Within HSE06+SOC, electrons in the conduction band of Bi₂O₅Sr₂ (space group P2₁/m) is found to have a thermopower S with 1e+18 carriers/cm³ at room temperature of -585 uV/K, a thermopower S with 1e+19 carriers/cm³ at room temperature of -388 uV/K, a thermopower S with 1e+20 carriers/cm³ at room temperature of -203 uV/K and a thermopower S with 1e+21 carriers/cm³ at room temperature of -55 uV/K.
Within r2SCAN+SOC, electrons in the conduction band of CdCu₂GeS₂Te₂ (space group C2) (remark: The undoped crystal's own electrons and holes change the coefficient by 10 μV/K or more up to 10¹⁸ per cm³ at 600 K and up to 10¹⁹ at 900 K, and the second set's often at heavier doping and lower temperature too. Those values hang on the gap, and on giving electrons and holes the same relaxation time. r2SCAN usually makes a gap too narrow. HSE06 gives these bands a gap of 0.97 eV) is found to have a thermopower S with 1e+18 carriers/cm³ at room temperature of -202 uV/K, a thermopower S with 1e+19 carriers/cm³ at room temperature of -81 uV/K and a thermopower S with 1e+20 carriers/cm³ at room temperature of -65 uV/K.
Within r2SCAN+SOC, valence-band holes in NPSr₂Zn (space group P2₁/m) is found to have a thermopower S with 1e+18 carriers/cm³ at room temperature of 470 uV/K, a thermopower S with 1e+19 carriers/cm³ at room temperature of 277 uV/K, a thermopower S with 1e+20 carriers/cm³ at room temperature of 116 uV/K and a thermopower S with 1e+21 carriers/cm³ at room temperature of 15 uV/K.
Within r2SCAN+SOC, valence-band holes in γ-InSe (remark: The undoped crystal's own electrons and holes change the coefficient by 10 μV/K or more up to 10¹⁸ per cm³ at 900 K, and the second set's often at heavier doping and lower temperature too. Those values hang on the gap, and on giving electrons and holes the same relaxation time. r2SCAN usually makes a gap too narrow. HSE06 gives these bands a gap of 1.13 eV) is found to have a thermopower S with 1e+18 carriers/cm³ at room temperature of 418 uV/K, a thermopower S with 1e+19 carriers/cm³ at room temperature of 227 uV/K, a thermopower S with 1e+20 carriers/cm³ at room temperature of 79 uV/K and a thermopower S with 1e+21 carriers/cm³ at room temperature of 20 uV/K.
Valence-band holes in GeP₇ (space group P2₁/c) was studied in r2SCAN+SOC (remark: The undoped crystal's own electrons and holes change the coefficient by 10 μV/K or more up to 10¹⁹ per cm³ at 900 K, and the second set's often at heavier doping and lower temperature too. Those values hang on the gap, and on giving electrons and holes the same relaxation time. r2SCAN usually makes a gap too narrow. HSE06 gives these bands a gap of 1.12 eV), where its thermopower S with 1e+18 carriers/cm³ at room temperature equals 452 uV/K, its thermopower S with 1e+19 carriers/cm³ at room temperature equals 257 uV/K, its thermopower S with 1e+20 carriers/cm³ at room temperature equals 94 uV/K and its thermopower S with 1e+21 carriers/cm³ at room temperature equals 22 uV/K.
Valence-band holes in AgPRb₂S₄ (space group P1̄) was studied in r2SCAN+SOC, where its thermopower S with 1e+18 carriers/cm³ at room temperature equals 677 uV/K, its thermopower S with 1e+19 carriers/cm³ at room temperature equals 479 uV/K, its thermopower S with 1e+20 carriers/cm³ at room temperature equals 285 uV/K and its thermopower S with 1e+21 carriers/cm³ at room temperature equals 102 uV/K.
Valence-band holes in akimotoite (MgO₃Si) (space group R3̄) was studied in HSE06+SOC, where its thermopower S with 1e+18 carriers/cm³ at room temperature equals 778 uV/K, its thermopower S with 1e+19 carriers/cm³ at room temperature equals 580 uV/K, its thermopower S with 1e+20 carriers/cm³ at room temperature equals 383 uV/K and its thermopower S with 1e+21 carriers/cm³ at room temperature equals 199 uV/K.
Electrons in Ca6ZrS8 (space group Fm-3m) was studied in HSE06+SOC, where its thermopower S with 1e+18 carriers/cm³ at room temperature equals -556 uV/K, its thermopower S with 1e+19 carriers/cm³ at room temperature equals -360 uV/K, its thermopower S with 1e+20 carriers/cm³ at room temperature equals -178 uV/K and its thermopower S with 1e+21 carriers/cm³ at room temperature equals -55 uV/K.
Valence-band holes in Cl₁₁Hg₅Tl (space group C2/m) was studied in r2SCAN+SOC, where its thermopower S with 1e+18 carriers/cm³ at room temperature equals 638 uV/K, its thermopower S with 1e+19 carriers/cm³ at room temperature equals 439 uV/K, its thermopower S with 1e+20 carriers/cm³ at room temperature equals 237 uV/K and its thermopower S with 1e+21 carriers/cm³ at room temperature equals 25 uV/K.
Within HSE06+SOC, electrons in the conduction band of I₃Y (space group R3̄) is found to have a thermopower S with 1e+18 carriers/cm³ at room temperature of -702 uV/K, a thermopower S with 1e+19 carriers/cm³ at room temperature of -503 uV/K, a thermopower S with 1e+20 carriers/cm³ at room temperature of -305 uV/K and a thermopower S with 1e+21 carriers/cm³ at room temperature of -112 uV/K.
Valence-band holes in O₇Sr₃Zr₂ (space group I4/mmm) was studied in r2SCAN+SOC, where its thermopower S with 1e+18 carriers/cm³ at room temperature equals 622 uV/K, its thermopower S with 1e+19 carriers/cm³ at room temperature equals 424 uV/K, its thermopower S with 1e+20 carriers/cm³ at room temperature equals 232 uV/K and its thermopower S with 1e+21 carriers/cm³ at room temperature equals 102 uV/K.
Electrons in the conduction band of O₅TaV (space group P2₁/c) was studied in hybrid DFT (HSE06), where its thermopower S with 1e+18 carriers/cm³ at room temperature equals -457 uV/K, its thermopower S with 1e+19 carriers/cm³ at room temperature equals -264 uV/K, its thermopower S with 1e+20 carriers/cm³ at room temperature equals -110 uV/K and its thermopower S with 1e+21 carriers/cm³ at room temperature equals -6 uV/K.
Within HSE06+SOC, valence-band holes in Al₂InP₃ (space group Cc) is found to have a thermopower S with 1e+18 carriers/cm³ at room temperature of 550 uV/K, a thermopower S with 1e+19 carriers/cm³ at room temperature of 355 uV/K, a thermopower S with 1e+20 carriers/cm³ at room temperature of 181 uV/K and a thermopower S with 1e+21 carriers/cm³ at room temperature of 62 uV/K.
Valence-band holes in In₆O₉PtSi₂ (space group Fm3̄m) was studied in HSE06+SOC, where its thermopower S with 1e+18 carriers/cm³ at room temperature equals 732 uV/K, its thermopower S with 1e+19 carriers/cm³ at room temperature equals 533 uV/K, its thermopower S with 1e+20 carriers/cm³ at room temperature equals 337 uV/K and its thermopower S with 1e+21 carriers/cm³ at room temperature equals 151 uV/K.
Valence-band holes in half-Heusler BiHoPt was studied in r2SCAN+SOC (remark: The undoped crystal's own electrons and holes change the coefficient by 10 μV/K or more up to 10¹⁹ per cm³ at 300 K, up to 10²⁰ at 600 K and up to 10²⁰ at 900 K, and the second set's often at heavier doping and lower temperature too. Those values, of which some even have their sign reversed, hang on the overlap, and on giving electrons and holes the same relaxation time. In the DFT code and without spin-orbit coupling, HSE06 gives these bands no gap), where its thermopower S with 1e+18 carriers/cm³ at room temperature equals -62 uV/K, its thermopower S with 1e+19 carriers/cm³ at room temperature equals -46 uV/K and its thermopower S with 1e+20 carriers/cm³ at room temperature equals 43 uV/K.
Within r2SCAN+SOC, valence-band holes in stillwellite-type BBaO₅P is found to have a thermopower S with 1e+18 carriers/cm³ at room temperature of 616 uV/K, a thermopower S with 1e+19 carriers/cm³ at room temperature of 418 uV/K, a thermopower S with 1e+20 carriers/cm³ at room temperature of 231 uV/K and a thermopower S with 1e+21 carriers/cm³ at room temperature of 81 uV/K.
Within r2SCAN+SOC, valence-band holes in ClErH (space group R3̄m) (remark: The undoped crystal's own electrons and holes change the coefficient by 10 μV/K or more up to 10²⁰ per cm³ at 300 K, up to 10²⁰ at 600 K and up to 10²¹ at 900 K, and the second set's often at heavier doping and lower temperature too. Those values, of which some even have their sign reversed, hang on the overlap, and on giving electrons and holes the same relaxation time. r2SCAN can close a real gap. In the DFT code and without spin-orbit coupling, HSE06 gives these bands no gap) is found to have a thermopower S with 1e+18 carriers/cm³ at room temperature of -23 uV/K, a thermopower S with 1e+19 carriers/cm³ at room temperature of -23 uV/K, a thermopower S with 1e+20 carriers/cm³ at room temperature of -22 uV/K and a thermopower S with 1e+21 carriers/cm³ at room temperature of 7 uV/K.
Within HSE06+SOC, electrons in K2MgCl4 (space group I4/mmm) is found to have a thermopower S with 1e+18 carriers/cm³ at room temperature of -379 uV/K, a thermopower S with 1e+19 carriers/cm³ at room temperature of -190 uV/K and a thermopower S with 1e+20 carriers/cm³ at room temperature of -57 uV/K.
Electrons in the conduction band of cubic antiperovskite AsMg₃N was studied in r2SCAN+SOC, where its thermopower S with 1e+18 carriers/cm³ at room temperature equals -488 uV/K, its thermopower S with 1e+19 carriers/cm³ at room temperature equals -295 uV/K, its thermopower S with 1e+20 carriers/cm³ at room temperature equals -130 uV/K and its thermopower S with 1e+21 carriers/cm³ at room temperature equals -36 uV/K.
Electrons in the conduction band of Bi₃NbO₇ (space group P1̄) was studied in HSE06+SOC, where its thermopower S with 1e+18 carriers/cm³ at room temperature equals -664 uV/K, its thermopower S with 1e+19 carriers/cm³ at room temperature equals -466 uV/K, its thermopower S with 1e+20 carriers/cm³ at room temperature equals -271 uV/K and its thermopower S with 1e+21 carriers/cm³ at room temperature equals -94 uV/K.
Within HSE06+SOC, electrons in the conduction band of AsNaS₂ (space group P2₁/c) is found to have a thermopower S with 1e+18 carriers/cm³ at room temperature of -463 uV/K, a thermopower S with 1e+19 carriers/cm³ at room temperature of -269 uV/K, a thermopower S with 1e+20 carriers/cm³ at room temperature of -109 uV/K and a thermopower S with 1e+21 carriers/cm³ at room temperature of -28 uV/K.
Valence-band holes in Ag₃O (space group P3̄1m) was studied in r2SCAN+SOC (remark: The undoped crystal's own electrons and holes change the coefficient by 10 μV/K or more up to 10²¹ per cm³ at 300 K, up to 10²¹ at 600 K and up to 10²¹ at 900 K, and the second set's often at heavier doping and lower temperature too. Those values, of which some even have their sign reversed, hang on the overlap, and on giving electrons and holes the same relaxation time. r2SCAN can close a real gap. HSE06 gives these bands no gap), where its thermopower S with 1e+18 carriers/cm³ at room temperature equals -7 uV/K, its thermopower S with 1e+19 carriers/cm³ at room temperature equals -7 uV/K, its thermopower S with 1e+20 carriers/cm³ at room temperature equals -6 uV/K and its thermopower S with 1e+21 carriers/cm³ at room temperature equals 2 uV/K.
Within HSE06+SOC, electrons in the conduction band of S₃SeSi₂ (space group Cm) is found to have a thermopower S with 1e+18 carriers/cm³ at room temperature of -536 uV/K, a thermopower S with 1e+19 carriers/cm³ at room temperature of -338 uV/K, a thermopower S with 1e+20 carriers/cm³ at room temperature of -152 uV/K and a thermopower S with 1e+21 carriers/cm³ at room temperature of -38 uV/K.
Within r2SCAN+SOC, electrons in the conduction band of Na₂O₈S₂ (space group P1̄) (remark: The electrons are so heavy that they may hop rather than move in bands, which the calculation assumes) is found to have a thermopower S with 1e+18 carriers/cm³ at room temperature of -772 uV/K, a thermopower S with 1e+19 carriers/cm³ at room temperature of -573 uV/K, a thermopower S with 1e+20 carriers/cm³ at room temperature of -375 uV/K and a thermopower S with 1e+21 carriers/cm³ at room temperature of -176 uV/K.